r2SCAN-D4//ωB97X-D3(BJ) run on gaseous AlH2(OH), name: dihydrido(hydroxo)aluminium (remark: not checked against measurements) finished: vertical ionization energy = 10.67 eV, adiabatic ionization potential = 10.20 eV
HSE06 on r2SCAN geometries run on low-density amorphous InGaZnO4 (5.24 g/cm³), O atom (bonded to 2 In and 1 Ga at 1.89 to 2.14 Å), defect-free quenched configuration #1 (remark: such values missed their lab check; a learned potential made the glass) finished: ¹⁷O quadrupolar coupling constant C_Q = 5.11 MHz
rev-vdW-DF2 run on the reaction Rh(CH2CHCH)* → Rh* + CH2CHCH* on Rh(211) (remark: this method puts whole depositions too far uphill) finished: Δ_rE for separately adsorbed species = 0.17 eV
CCSD(T)//ωB97X-D3(BJ) run on the gas-phase ion-pair formation e⁻ + AlMe2(vinyl) → AlMe(vinyl)⁺ + CH3⁻ + e⁻ (remark: not checked against measurements) finished: thermochemical threshold at 0 K = 9.75 eV
PBE0-D3(BJ)//ωB97X-D3(BJ) run on gas-phase dissociative ionization e⁻ + RuCp(allyl)(CO) → RuCp(CO)⁺ + allyl + 2 e⁻ (remark: not checked against measurements) finished: thermochemical threshold at 0 K = 10.03 eV
ωB97M(2)//PBE0-D3(BJ) run on gas-phase reaction AsI3 + H2O → AsI2(OH) + HI (remark: not checked against measurements) finished: ΔH_rxn at 298 K = 46.8 kJ mol⁻¹
DFT (PBEsol) run on W in Im-3m, Co substitutional (Co_W) (remark: this method missed its lab check) finished: change in defect formation energy at -1.5% volumetric strain under hydrostatic deformation = -124 meV, change in defect formation energy at +1.5% volumetric strain under hydrostatic deformation = 114 meV, strain-induced change in formation energy, (110) biaxial strain of -2% = -229 meV, strain-induced change in formation energy, (110) biaxial strain of +2% = 146 meV, strain-induced shift in formation energy, uniaxial stress along [100], ε = -1% = -44 meV, strain-induced shift in formation energy, uniaxial stress along [100], ε = +1% = 28 meV
DLPNO-CCSD(T)/CBS//B3LYP-D4 plus ωB97M-V/SMD solvation run on the aqueous cleavage of the Si-Si bond of Si(SiH3)F2-SiH3 (a cluster model of silicon) by F⁻, 3 further explicit waters, etchant at 1 mol/L, associative path (remark: this method missed its lab check; no saddle was found, so a constrained structure stands in for it; in ωB97M-V/SMD it lies below a neighboring minimum, so is no barrier from that side) finished: Gibbs free energy of the first transition state (Si-F bond formation) relative to the separated reactants at 25 °C = 30.8 kJ mol⁻¹
PBEsol ΔSCF on r2SCAN+rVV10 geometries run on clean (0001) surface of ruthenium, C atom (bonded to 3 H and N; one of 6 alike) of intact adsorbed HfCp(NMe2)3, 0.99 nm⁻² coverage (remark: its lab check passed, but had no case like this) finished: BE(C 1s) relative to the Fermi edge with single-line experimental calibration = 285.47 eV
BEEF-vdW on rev-vdW-DF2 geometries run on bare Cu(111), ordered monolayer of the sulfonic acid C12H26O3S (R-SO3H → RSO3* + ½ H2, R = dodecyl), 3.64 molecules per nm², 1 per cell (remark: this kind of calculation missed its lab check; such changes were mostly too negative) finished: coating-induced work function change = -0.20 eV
r2SCAN+rVV10 run on Si30C10O55H30 supercell representing OSG (SiCOH) with 1 terminal methyl per 3 Si, one NH3 molecule, at the transition state in the bottleneck of one simulation cell, within a ring of 10 Si and 10 O, centered 0.9 Å from the nearest atom of the unperturbed glass, shortest contact H···O 2.10 Å (remark: the glass is a bond-switching model; a lower path may be missing) finished: 7th highest harmonic normal-mode frequency of the gas species with the glass network fixed = 450 cm-1, 8th highest harmonic normal-mode frequency of the gas species with the glass network fixed = 410 cm-1, 9th highest harmonic normal-mode frequency of the gas species with the glass network fixed = 270 cm-1, 10th highest harmonic normal-mode frequency of the gas species with the glass network fixed = 230 cm-1, 11th highest harmonic normal-mode frequency of the gas species with the glass network fixed = 220 cm-1
ωB97M-V//r2SCAN+rVV10 run on BCl3 adsorbate on a clean AlN(10-10) substrate, coverage 1.08 per nm², reacted: split into BCl2 (on Al and N) and Cl (on Al), 1 B-Cl bond opened (remark: not checked against measurements; other products may be lower) finished: adsorption energy of the reacted state relative to the gas-phase molecule (negative if exothermic) = -4.05 eV
ωB97M-V//PBE0-D3(BJ) run on gas-phase reaction Ir(C5Me5)(C2H4)2 → Ir(C2H4)2 + C5Me5 (remark: not checked against measurements) finished: bond dissociation enthalpy, ΔH_298 = 357.6 kJ mol⁻¹, reaction Gibbs free energy at 298 K and 1 bar = 292 kJ mol⁻¹, reaction Gibbs free energy at 500 K and 1 bar = 248 kJ mol⁻¹, reaction Gibbs free energy at 700 K and 1 bar = 204 kJ mol⁻¹
PBE0-D3(BJ)//ωB97X-D3(BJ) run on the gas-phase dissociative ionization e⁻ + CH2I2 → CH2I + I⁺ + 2 e⁻ finished: thermochemical threshold at 0 K = 12.49 eV
HSE06-D3(BJ)//r2SCAN+rVV10 with a ωB97M-V cluster correction run on (0001) surface of β-Si3N4 terminated by NH2 (6.0 nm⁻²) and NH (6.0 nm⁻²), etch step (*N)SnF3 + H2O(g) → *NH + SnF3(OH)(g) (H2O breaking the last Sn-N back bond; once the site has reacted with 2 HF; Sn in place of the reacting Si atom; the site also has a dative bond to *NH; the site also has a dative bond to *NH2), lateral cell size: 1.50 nm² (remark: r2SCAN+rVV10 missed its lab check on barriers) finished: energy barrier from the adsorbed reactants to the transition state = 1.60 eV, transition state energy E_TS referenced to the free reactants = 1.08 eV, reverse barrier from the adsorbed products = 1.90 eV, overall energy barrier (largest increase from any state to a subsequent one, including desorption) = 2.49 eV
r2SCAN + Boltzmann transport with a constant relaxation time run on rock-salt LuS in Fm-3m, r2SCAN structure (remark: this method missed its lab check on Hall coefficients for a constant mean free path) finished: low-field ordinary Hall constant at 295 K (positive if hole-like) = -1.96 ×10⁻¹⁰ m³/C